WOF4* dissociation to WOF3* + F* over Si-precovered, Si-terminated tetragonal WSi2(112) (14.5 adatoms/nm²), periodic surface cell of 1.24 square nanometres | optB88-vdW//rev-vdW-DF2 (remark: the same calculation in rev-vdW-DF2 missed its lab check on clean surfaces' barriers; an adsorbed state may be short-lived; the search may have missed a lower arrangement of the layer) | activation barrier relative to the adsorbed reactant 0.35 eV
reaction Mo(PhEt)2* → Mo(PhEt)* + PhEt* on Mo(110) precovered with 0.6 PhEt per nm², 1.75 nm² cell, PhEt: ethylbenzene | rev-vdW-DF2 (remark: this method missed its lab check on clean surfaces' barriers; the path may rise further; only an estimate, as no saddle converged) | activation barrier relative to the adsorbed reactant 1.00 eV
reaction Ir(hfac)(CO)2* → Ir(hfac)(CO)* + CO* on Ir(111) precovered with 4.3 C2H5 per nm², 1.61 nm² cell, hfac: hexafluoroacetylacetonate | rev-vdW-DF2 (remark: this method missed its lab check on clean surfaces' barriers) | activation barrier relative to the adsorbed reactant 0.29 eV | transition-state energy relative to that on the clean surface, both referenced to the gas phase 1.05 eV
the reaction Si2Cl6* → SiCl2SiCl3* + Cl* on Ni/Si-terminated NiSi(111) precovered with 1.3 iPr-amd per nm², 1.54 nm² cell, iPr-amd: N,N'-diisopropylacetamidinate | optB88-vdW//rev-vdW-DF2 (remark: the same calculation in rev-vdW-DF2 missed its lab check on clean surfaces' barriers) | activation barrier relative to the adsorbed reactant 0.50 eV | transition-state energy referenced to the vapour-phase reactant -0.38 eV
cleavage of EtCp from Al(N(CH3)2)2(EtCp)*, giving adsorbed Al(N(CH3)2)2* and EtCp*, on Al/Co-terminated CoAl(110) | optB88-vdW//rev-vdW-DF2 (remark: the same calculation in rev-vdW-DF2 missed its lab check; an adsorbate's ring lies on the surface, and has nearly left its metal) | activation barrier relative to the adsorbed reactant 0.41 eV
the reaction Co(acac)2* → Co(CH3C(O)CHC(CH2)O)(acac)* + H* on Si-terminated CoSi2(111) precovered with 6.1 Co per nm², 1.49 nm² cell, acac: acetylacetonate | rev-vdW-DF2 (remark: this method missed its lab check on clean surfaces' barriers) | activation barrier relative to the adsorbed reactant 0.56 eV | transition-state energy referenced to the vapour-phase reactant -2.65 eV | transition-state energy relative to that on the clean surface, both referenced to the gas phase -1.16 eV
the reaction SiH2I2* → SiH2I* + I* on Si-terminated PtSi(011) (axes b < a < c) precovered with 6.3 I per nm², 1.58 nm² cell | r2SCAN+rVV10//rev-vdW-DF2 (remark: the same calculation in rev-vdW-DF2 missed its lab check on clean surfaces' barriers; the surface itself rearranges; the barrier may be too high, as the path starts above the reactants' lowest state; the layer rearranges into a higher form than its reference, and a lower one may exist) | activation barrier relative to the adsorbed reactant 1.82 eV | E_a,rev (from separately adsorbed products) 0.70 eV
reaction Ru(dmbd)(CO)3* → Ru(dmbd)(CO)2* + CO* on Ru(10-15) precovered with 1.2 dmbd per nm², 1.69 nm² cell, dmbd: 2,3-dimethylbutadiene | optB88-vdW//rev-vdW-DF2 (remark: the same calculation in rev-vdW-DF2 missed its lab check on clean surfaces' barriers; an adsorbed state may be short-lived; only an estimate, as no saddle converged) | activation barrier relative to the adsorbed reactant 0.21 eV
reaction Ti(N(CH3)2)3(Cp)* → Ti(N(CH3)2)3* + (Cp)* on Si-terminated C54-TiSi2(111) precovered with 8.8 Cl per nm², periodic surface cell of 1.82 square nanometres | r2SCAN+rVV10//rev-vdW-DF2 (remark: the same calculation in rev-vdW-DF2 missed its lab check on clean surfaces' barriers; the surface itself rearranges; the layer rearranges into a lower form than its reference; an adsorbed state may be short-lived; counts from the reactant's rearranged layer; may include a further rebuilding of the surface; a lower path may have been missed) | activation barrier relative to the adsorbed reactant 1.73 eV
the reaction SiH2Cl2* → SiH2Cl* + Cl* on Si-terminated MnP-type RhSi(011) (axes b < a < c) precovered with 4.4 CH2CHCH2 per nm², 1.58 nm² cell | optB88-vdW//rev-vdW-DF2 (remark: the same calculation in rev-vdW-DF2 missed its lab check on clean surfaces' barriers; the barrier may be too high, as the path starts above the reactants' lowest state; the layer rearranges into a higher form than its reference, and a lower one may exist) | activation barrier relative to the adsorbed reactant 2.60 eV | transition-state energy referenced to the vapour-phase reactant 2.10 eV
loss of CH3 from adsorbed Al(CH3)2Cl, giving Al(CH3)Cl* and CH3*, on Al-terminated Al3Ta(110) already carrying 8.6 CH3O per nm², periodic surface cell of 1.4 square nanometres | RPBE//rev-vdW-DF2 (remark: an adsorbed state may be short-lived; the layer has a lower arrangement that the search missed; the surface itself rearranges; the layer rearranges into a higher form than its reference, and a lower one may exist; the reactant is unbound in this method, so this means little) | activation barrier relative to the adsorbed reactant 2.51 eV
CH4(a) → CH3(a) + H(a) on the Al-terminated (10-11) face of Ni2Al3 | r2SCAN+rVV10//rev-vdW-DF2 (remark: the same calculation in rev-vdW-DF2 missed its lab check) | activation barrier relative to the adsorbed reactant 1.14 eV | transition-state energy referenced to the vapour-phase reactant 1.00 eV
SiH2CH3* dissociation to CH3* and SiH2* on the Si termination of ZrSi2(021) (c < a < b setting) | optB88-vdW//rev-vdW-DF2 (remark: the same calculation in rev-vdW-DF2 missed its lab check; the barrier may be too low, as DFT didn't follow the whole path; a much lower path may exist) | activation barrier relative to the adsorbed reactant 1.72 eV
CH3C(CH2)O* dissociation to CH3C(CH)O* + H* at the (111) surface of platinum | RPBE//rev-vdW-DF2 | activation barrier relative to the adsorbed reactant 0.71 eV
the reaction H2O2* → OOH* + H* on Rh(111) precovered with 1.3 hfac per nm², 1.57 nm² cell, hfac: hexafluoroacetylacetonate | rev-vdW-DF2 (remark: this method missed its lab check on clean surfaces' barriers; an adsorbed state may be short-lived; only an estimate, as no saddle converged; a reactant or product has no intact minimum) | activation barrier relative to the adsorbed reactant 0.87 eV
reaction Al(iPr-amd)(C2H5)2* → Al(iPr-amd)(C2H5)* + C2H5* on Al-terminated NiAl(100), iPr-amd: N,N'-diisopropylacetamidinate | RPBE//rev-vdW-DF2 (remark: a bond is so stretched that an adsorbate may be little more than its pieces; the reactant is unbound in this method, so this means little) | activation barrier relative to the adsorbed reactant 0.27 eV
splitting of surface-bound MoCl5 into adsorbed MoCl4 and one chlorine adatom on the silicon-terminated (110) face of Mo3Si precovered with 14.8 hydrogen atoms per square nanometer, periodic surface cell of 1.35 square nanometres | r2SCAN+rVV10//rev-vdW-DF2 (remark: the same calculation in rev-vdW-DF2 missed its lab check on clean surfaces' barriers; the layer rearranges into a higher form than its reference, and a lower one may exist; a lower path, on which other bonds change too, may exist) | activation barrier relative to the adsorbed reactant 0.24 eV | transition-state energy relative to that on the clean surface, both referenced to the gas phase 0.19 eV
the reaction Mo(CH3NCH2)* → Mo* + CH3NCH2* on Mo/Si-terminated tetragonal MoSi2(110) | rev-vdW-DF2 (remark: this method missed its lab check; the saddle has no imaginary mode on a rigid slab) | activation barrier relative to the adsorbed reactant 0.69 eV
bond-breaking step that turns adsorbed RuCl(CO) into adsorbed Ru(CO) plus chlorine adatom on Al/Ru-terminated RuAl(110) | rev-vdW-DF2 (remark: this method missed its lab check) | activation barrier relative to the adsorbed reactant 0.53 eV
reaction Si(CH3)3(OCH(CH2N(CH3)2)(CH3))* → dmap* + Si(CH3)3* on Cu(111), dmap: 1-dimethylamino-2-propoxide | optB88-vdW//rev-vdW-DF2 (remark: the same calculation in rev-vdW-DF2 missed its lab check) | activation barrier relative to the adsorbed reactant 1.67 eV | transition-state energy referenced to the vapour-phase reactant 0.52 eV
H2O2* dissociation to OOH* + H* at the (111) surface of nickel | optB88-vdW//rev-vdW-DF2 (remark: the same calculation in rev-vdW-DF2 missed its lab check; only an estimate, as no saddle converged; a reactant or product has no intact minimum; further bonds break past the saddle) | activation barrier relative to the adsorbed reactant 0.52 eV | transition-state energy referenced to the vapour-phase reactant -0.08 eV
the reaction AlH2(N(CH3)3)* → AlH2* + N(CH3)3* on Al/Cu-terminated η2-CuAl(001) (axes b < c < a) | optB88-vdW//rev-vdW-DF2 (remark: the same calculation in rev-vdW-DF2 missed its lab check) | activation barrier relative to the adsorbed reactant 0.81 eV
the reaction Si2H6* → SiH3SiH2* + H* on Si-terminated NbSi2(10-12) precovered with 13.7 Si per nm², 1.53 nm² cell | rev-vdW-DF2 (remark: this method missed its lab check on clean surfaces' barriers; the layer has a lower arrangement that the search missed) | activation barrier relative to the adsorbed reactant 0.60 eV | E_a,rev (from separately adsorbed products) 1.51 eV | transition-state energy referenced to the vapour-phase reactant 0.16 eV
elementary step AlI3* → AlI2* + I* on the Al-terminated (110) surface of Al3Ti at a preadsorbed Al coverage of 17.1 nm⁻², periodic surface cell of 1.4 square nanometres | RPBE//rev-vdW-DF2 (remark: the surface itself rearranges) | activation barrier relative to the adsorbed reactant 0.01 eV